Computed values

HSE predicts that CuScSeS (space group C2/m) has a calculated least direct gap of 1.85 eV, a density of 4.58 g/cm³ and an energy above competing phases of 0 meV/atom.
r²SCAN predicts that stillwellite-type PbBPO5 has a net moment of 0.00 μB per atom.
r²SCAN+rVV10 predicts that In5Sb (space group C2/m) has a density of 7.30 g/cm³, a cohesive energy of 2.69 eV/atom and a states at Fermi level of 0.413 per eV per atom.
a fit to the RPA's screening (on r²SCAN's bands) gives Sn2(BO3)Cl (space group P321) an inverse range of the screening of 1.25 Å⁻¹.